Cs2InSbCl6 in R-3 | r²SCAN | formation energy: -1.6 eV per atom
NASICON-type Na₄O₁₂P₃V₂ | r²SCAN | formation energy: -2.5 eV per atom